Simulation summary

PbZnSSe in P3m1, trigonal / HSE06@PBE / calculated direct gap E$_{g}$,dir: 2.276 eV
ZrSiN$_{2}$ in P4/mmm, tetragonal / DFT (PBEsol) / frequency of the lowest Γ-point optical mode (negative values denote imaginary frequencies): -364.3 cm⁻¹
MnAu in Pm-3m, cubic / r2SCAN meta-GGA (remark: not the ground state) / total magnetic moment per atom: 2.16 Bohr magnetons per atom
TaSbBr, nanosheet, constrained to the TaAsBr lattice / DFT (PBE) / frequency of the lowest Γ-point optical mode (negative values denote imaginary frequencies): 67.08 cm⁻¹
TiO$_{2}$ in P3$_{2}$21, trigonal / TPSS / calculated bandgap: 3.50 eV; vs experiment: TiO2 (anatase, I41/amd): band gap 3.2 eV (bulk value)
Rb2Mg2SbBi in P4mm / PBE+D3(BJ) / volume: 34.0 Å³/atom
CsIn4Se3 in P4/mmm / r2SCAN meta-GGA (remark: doubtful: it includes the strain energy of another functional's geometry) / formation energy: -0.38 eV atom⁻¹
CoCuAl$_{2}$ in P4/mmm, tetragonal / BLYP / D(E) averaged from about 0.2 eV below to about 0.2 eV above E$_{F}$: 0.413 states/eV per atom / avg. Fermi velocity v$_{F}$: 5.416 10⁵ m/s / spin polarization P close to the Fermi level: -1.59 % / largest single-site spin moment (m$_{max}$): 0.415 Bohr magnetons